Simulation summary

crystal	case	theory	log10(k_rev/s⁻¹) at 300 °C, per site at unit coverages	log10 of the reactive sticking probability at 300 °C
the reaction Si(CH3)3(OCH(CH2N(CH3)2)(CH3))* → dmap* + Si(CH3)3* on Cu(111)	dmap: 1-dimethylamino-2-propoxide	harmonic transition-state theory on RPBE//rev-vdW-DF2	-1.6	-34.6